DFT results

| crystal | space group | system | method | surface energy σ [J m-2] |
|---|---|---|---|---|
| Th5Mn2Ni2N9 | Immm, orthorhombic | (017) face | r2SCAN+rVV10 | 1.81 |